Calculated properties

When a (11-20)-oriented ordered Mg0.25Cd0.5Zn0.25Se surface (space group P3m1) (4.2 Å thick film) is calculated with SevenNet-l3i5 (machine-learned potential), the surface formation energy is 0.24 J m⁻².

We ran LDA on a neutral gallium-on-phosphorus antisite (site 1 of 3) in ordered Ga0.5Al0.5P0.5Sb0.5 (space group P3m1) (simulation box of 48 atoms) (remark: doubtful: the moment doesn't fit the electron count, so bands are partly filled on this k-mesh) and found that its total spin moment ms of the cell is 1.095 μ_B and its highest spin moment of any atom is 0.235 μ_B.

We ran MACE-MPA-0 (machine-learned potential) on NiPd2CoFe3Mn (space group C2/m) and found that its volume per atom is 12.9 Å3/atom.

We ran r2SCAN on a (100)-oriented NiPdFe surface (space group I4mm) (5.2 Å thick film) and found that its density of states N(E) averaged over approximately EF ± 0.2 eV is 0.774 states/eV per atom, its spin polarisation in the vicinity of the Fermi level is -62.92 % and its highest spin moment of any atom is 3.184 μ_B.

When a neutral Ge vacancy (site 4 of 5) in Ge5Si5C2 (space group P1) (24-atom cell) is calculated with r2SCAN+SOC, the density of states N(E) averaged over approximately EF ± 0.4 eV is 0.186 states/eV per atom.

When a cerium-on-lanthanum substitution in NbLaMg2N4 (space group Pmn2_1) (1 of 4 replaced) is calculated with r2SCAN, the ΔE_sub is 0.09 eV.

We ran HSE06 on a 2D sheet of Pb2CaBr6 and found that its conduction band minimum below the vacuum level is 3.64 eV.

We ran r2SCAN on a cadmium-on-gallium substitution (next to 1 Ga and 3 Te) in a sheet of ordered GaTe0.5S0.5 (1 of 18 replaced) and found that its ΔE_sub is 0.93 eV.

We ran r2SCAN on a neutral lanthanum monovacancy (next to 2 As and 4 Se) in La2AsSe (space group P4/mmm) (simulation box of 32 atoms) and found that its average outward relaxation of the first-neighbor shell around the defect is 0.051 Å and its largest displacement of a host atom is 0.094 Å.

When a (110)-oriented gallium orthotantalate surface (space group C2/m) (10.8 Å thick film) is calculated with HSE06, the E_vac − E_VBM is 8.06 eV.

When Fe2Zn25Se27 (space group R3m) (dopants on mutually distant sites) is calculated with GAM, the theoretical largest Eg near the Fermi energy is 0.855 eV and the theoretical HOMO-LUMO gap is 0.000 eV.

We ran r2SCAN on a (010)-oriented Au6PdMg2 surface (space group C2/m) (3.9 Å thick film) and found that its electron work function is 4.64 eV.

We ran HSE06 on a neutral aluminum monovacancy (site 4 of 5) in Al5Ga2Sb7 (space group R3m) (simulation box of 42 atoms) (remark: doubtful) and found that its theoretical largest Eg near the Fermi energy is 0.399 eV.

When a neutral zinc monovacancy (site 4 of 4) in ordered Cd0.125Zn0.875O (space group Pmm2) (simulation box of 32 atoms) is calculated with r2SCAN, the average outward relaxation of the first-neighbor shell around the defect is 0.216 Å and the largest displacement of a host atom is 0.305 Å.

When a (110)-oriented SrNaAs surface (space group F-43m) (15.1 Å thick film) is calculated with HISS+SOC, the theoretical band gap Eg is 1.58 eV.

We ran SCAN+rVV10 on a neutral nickel-on-iridium antisite (next to 12 Ir) in NiIr3 (space group P4/mmm) (simulation box of 32 atoms) and found that its density of states N(E) averaged over approximately EF ± 0.4 eV is 1.051 states/eV per atom.